Task: estimate the r2SCAN molecular dynamics result for the recoil ejection of O from the surface of fluorinated m-HfO2(001), 7.6 F nm⁻² in bridging sites (θ = 50° from the outward normal, φ random over open azimuths, O with 2 O-Hf surface bonds sitting 0.21 Å beneath the highest atom, ER = 16.74 eV, 1.06 nm² cell, T = 0 K, one trajectory).
Answer: kinetic energy of the O along the normal (at 5.84 fs) 6.14 eV, kinetic energy of the O along the normal (at 12.24 fs) 4.12 eV, kinetic energy of the O along the normal (at 20.28 fs) 2.27 eV, kinetic energy of the O along the normal (at 32.16 fs) 1.09 eV, kinetic energy of the O along the normal (at 47.57 fs) 0.76 eV and kinetic energy of the O along the normal (at 63.66 fs) 0.70 eV

Task: estimate the HSE06 result for substitutional nitrogen (N_O) near the interface in an amorphous Al2O3-on-InGa3Zn2O8 stack, both layers amorphous (2.5 Å into the amorphous InGa3Zn2O8 from interface 1, at a site bonded to 2 Ga + 2 Zn, Fermi level at the VBM of amorphous InGa3Zn2O8, against N2 molecules and O2 molecules) (remark: one site in one model; includes a wider rearrangement of the stack; not converged with the cell's size; an unsure charge correction; not checked against measurements).
Answer: formation energy (charge +5) -7.01 eV, formation energy (charge +4) -4.20 eV, formation energy (charge +3) -1.81 eV and formation energy (charge +2) 0.17 eV

Task: estimate the LDA on r2SCAN+rVV10 geometries result for an unsupported 3-cation-layer (001) slab cleaved from ferroelectric o-ZrO2 (Pca21) (bare slab, polar direction along c) (remark: not checked against measurements; it may have no barrier to the lower form; only metastable).
Answer: vacuum level at the polarization's positive face minus that at its negative face -2.06 eV

Q: What does r²SCAN give for SiC (F-43m) (constant hydrostatic P = 4 GPa, tension ∥ [100], other σij relaxed, σ and ε referenced to the state under P alone)?
A: The distance between the Si-C neighbours that the load stretches most (at 12.5% tensile strain) is 1.931 Å, the distance between the Si-C neighbours that the load stretches most (at 15% tensile strain) is 1.945 Å, the distance between the Si-C neighbours that the load stretches most (at 17.5% tensile strain) is 1.961 Å, the distance between the Si-C neighbours that the load stretches most (at 20% tensile strain) is 1.978 Å, the distance between the Si-C neighbours that the load stretches most (at 22.5% tensile strain) is 1.996 Å and the distance between the Si-C neighbours that the load stretches most (at 25% tensile strain) is 2.015 Å.

Q: What does ωB97X-D3(BJ) give for gaseous W(NH2)Br4?
A: The dipole moment is 2.20 D.

Task: estimate the r2SCAN+rVV10 result for the etch step (*Ge)2(*SiH)Ge• + Br2(g) → (*Ge)2(*SiH)GeBr + Br(g) (the dangling bond taking Br from Br2) on H-covered Si0.5Ge0.5(100) surface (2×1, 1 H on each dimer atom) (cell area 1.22 nm²) (remark: one random arrangement of the alloy; other bonds change too; without the halogen atom's spin-orbit coupling).
Answer: zero-point correction to the reaction energy (from the separated reactants to the separated products) 0.00 eV

Q: What does GGA-PBEsol give for perovskite (CaTiO3)_8 containing 1 substitutional Pb at Ca positions (σ = 0, Pm, pseudocubic axes sorted a ≤ b ≤ c) (remark: not checked against measurements; the perovskite cell's tilts and polarity may come from its cation order)?
A: The mean bond angle at the anions that join octahedra is 155.4 degrees and the largest deviation of a cell angle from 90° is 0.8 degrees.

Q: What does a mean-field microkinetic model on RPBE//rev-vdW-DF2 (worse than guessing on published processes) give for thermal ALD of Ni2Al3 on Al-terminated Ni2Al3(10-11) using NiCp2 followed by Al(CH3)3 (doses: 10 Pa for 2 s then 100 Pa for 10 s, with 5 s purges) (remark: this model missed its lab check; the model has no sink for the precursor's carbon, so any that stays limits growth; no growth of Ni2Al3, with solid C favoured; that may be false, as this functional puts deposition too far uphill; the co-reactant alone keeps depositing its own metal)?
A: The net Al growth per cycle (300 °C) is 0.36 atoms/nm² and the net Ni growth per cycle (300 °C) is 0.00 atoms/nm².

Task: estimate the rev-vdW-DF2 result for MoF6(ads) on Si-terminated t-MoSi2(112) (F precoverage = 7.3 nm⁻²) (supercell area of 1.24 nm²) (remark: this method missed its lab check on clean surfaces; the surface itself rearranges; the layer rearranges into a higher form than its reference, and a lower one may exist; may include a further rebuilding of the surface).
Answer: adsorption energy (negative if bound) -0.91 eV

Task: estimate the LAK on r2SCAN geometries result for a Ga atom (bonded to 4 O; 2.89 Å from the defect) at interstitial H (charge +1; as a hydroxyl; nearest metals Ga at 2.2 Å, Zn at 2.3 Å, Zn at 2.3 Å, Zn at 2.7 Å and Zn at 2.8 Å) in amorphous InGaZnO_x (In/Ga/Zn molar ratio 1/3/6) (remark: such values missed their lab check; a learned potential made the glass; includes a lasting rearrangement of the glass).
Answer: quadrupole coupling C_Q of ⁷¹Ga -25.2 MHz

Q: What does binary-encounter-Bethe (BEB) theory on Hartree-Fock orbitals with an ωB97M-V threshold give for gaseous SnCpMe3 (name: (cyclopentadienyl)trimethyltin) (remark: this method missed its lab check)?
A: The peak total electron-impact ionization cross section is 23.9 Å².

Task: estimate the r²SCAN result for an O atom (bonded to 1 In and 3 Zn; 3.38 Å from the defect) at an O vacancy (charge +2; the missing O was bonded to 2 In and 1 Zn; nearest metals Zn at 2.2 Å, In at 2.6 Å, In at 2.6 Å, Zn at 2.9 Å and In at 3.1 Å) in amorphous In-Ga-Zn oxide (In:Ga:Zn = 3:1:2) (remark: not checked against measurements; a learned potential made the glass; without the cell's charged background, about 0.2 eV higher per unit of positive charge; with the core hole its sign may differ).
Answer: initial-state O 1s binding-energy shift (relative to its element's mean in the defect-free film) -0.13 eV and initial-state O 1s binding-energy shift (relative to the same atom without the defect) 0.39 eV

Q: What does ωB97M-V/C-PCM//B3LYP-D4 give for the aqueous cleavage of the Ti-O bond of Ti(OH)3-OTi(OH)3 (a cluster model of TiO2) by acid hydrolysis with H3O⁺ (3 further explicit waters, etchant at 1 mol/L, hydrolysis) (remark: this method missed its lab check; the metal has fewer neighbors than in many solids, so may react far more easily than its film; the metal may hold too few waters; ωB97M-V's barriers on metals are below measured ones; forms with a further bridge, which can be much lower, were left out)?
A: The Gibbs energy barrier at 25 °C (largest rise from the reactants or any minimum reached first) is 48.9 kJ/mol and the log10 of the Eyring rate per bond in s⁻¹ (25 °C, 1 mol/L of etchant) is 4.2.

Q: What does RPBE give for AsH3 adsorbed on bare TiN(111), ending in Ti (coverage 1.08 per nm², reacted: split into As (on Ti) and 3 × H (on Ti), 3 As-H bonds opened) (remark: the same calculation in r2SCAN+rVV10 missed its lab check; the slab's magnetism is unchecked; other products may be lower)?
A: The reactive adsorption energy from the gas (negative if exothermic) is -6.03 eV.

Task: estimate the r²SCAN result for V (Im-3m) (stretched along [100], otherwise unconstrained).
Answer: volume change (at 1% tensile strain) 0.3 %, volume change (at 2.5% tensile strain) 0.7 % and volume change (at 5% tensile strain) 1.6 %

Task: estimate the r²SCAN result for a free-standing (101) slab, 1.13 nm thick, of Al3Ti (I4/mmm) (D0₂₂ structure, 13 atomic layers, Al-terminated on both faces with the cut 0.87 Å above the next Al layer) (remark: not checked against measurements).
Answer: excess energy over the bulk crystal (0 K, surplus atoms referred to Al metal) 0.284 eV/atom and excess energy per nominal surface area (0 K, surplus atoms referred to Al metal) 1.65 J/m²

Q: What does HSE06 give for an O vacancy with added NH near the interface of nitrided SiO2 on the polar faces of 4H-SiC (nitrided a-SiO2 on 4H-SiC(0001), Si face, interface 1, 0.9 Å into the SiO2) (remark: one site in one model; the passivant doesn't stay bonded at the defect; its rebonding leaves an atom further out short of a bond)?
A: The net spin moment (charge state +2) is 0.00 μB.

Task: estimate the RPBE on r2SCAN geometries result for an Ti atom dissolved interstitially in amorphous Pd80Si20 (geometry-optimized from the largest cavities, site average) (remark: not checked against measurements; a learned potential made the glass; other atoms move most in some hops).
Answer: solution energy at the easiest hop's saddle (against bulk Ti) -0.41 eV

Q: What does GGA-PBEsol give for the band of the Ge-Si stretch of SiH3 bonded to Ge (one mode per cell) at the reacting site after the step SiH4(g) → SiH3* + H* (at neighbouring atoms of two dimers in one row (bare Si and bare Ge)) on bare Si(001)-2×1 (2.4 nm² surface cell) (remark: not checked against measurements; the product may have lower forms)?
A: The infrared intensity (per cell, field normal to the surface) is 0.0 km/mol.

Q: What does GGA-PBEsol give for the band of the O-H stretch of OH bonded to Hf and Si (one mode per cell) at the reacting site before the step Hf-O-H* + ZnEt2 → Hf-O-ZnEt* + C2H6 (earlier: HfCl4 binds at O-H and loses Cl as HCl, then H2O replaces the grafted group's Cl with OH, releasing HCl (three times)) on α-cristobalite SiO2(101) surface with 4.9 single silanol groups per nm² (1.6 nm² surface cell)?
A: The mean length of the stretching bonds is 0.982 Å.

Task: estimate the r2SCAN-D4//ωB97X-D3(BJ) result for gas-phase e⁻ + LaCl3(C5H5N) → LaCl3 + [C5H5N]⁺ + 2 e⁻ (py: pyridine) (remark: not checked against measurements).
Answer: thermochemical threshold energy at 0 K 10.16 eV

Q: What does PBEsol ΔSCF on r2SCAN+rVV10 geometries give for a C atom (in CH3O3S; bonded to 3 H and S) of the adsorbed product of the step OH* + MeSO3H → O3SMe* + H2O on hydroxylated β-Ga2O3(010) surface with 5.8 terminal and 5.8 bridging OH groups per nm² (surface coverage 0.73 nm⁻²) (remark: its lab check passed, but had no case like this; the product may have lower forms)?
A: The core-level C 1s binding energy (from the vacuum level of the adsorbate-free surface, calibrated to one measured line) is 290.60 eV.

Task: estimate the ωB97M-V/SMD//B3LYP-D4 result for the aqueous cleavage of the Si-O bond of Si-OH at a corner of the cube Si8O12, whose other corners bear H (a cluster model of SiO2) by acid hydrolysis with H3O⁺ (plus 3 explicit H2O, etchant conc. 1 M, proceeding associatively) (remark: this method missed its lab check; the change with temperature is unreliable; probably too high, as the hydronium must stay beside the bond).
Answer: Gibbs energy barrier at 80 °C (largest rise from the reactants or any minimum reached first) 102.6 kJ/mol, log10 of the Eyring rate per bond in s⁻¹ (80 °C, 1 mol/L of etchant) -2.3, Gibbs energy barrier at 160 °C (largest rise from the reactants or any minimum reached first) 118.3 kJ/mol and log10 of the Eyring rate per bond in s⁻¹ (160 °C, 1 mol/L of etchant) -1.3

Task: estimate the r²SCAN result for W substituting for Si at the coincidence interface of tetragonal MoSi2(110) with Ti-terminated TiN(111) (substituting on the most open Si site, one solute atom per 0.71 nm², matched at 4:9 surface cells, rotated by 0.1°, TiN strained by 0.9% and 0.6%) (remark: not checked against measurements; an idealized interface, with no sites tried inside the TiN).
Answer: segregation energy from a substitutional site in bulk MoSi2 (negative if bound) -1.91 eV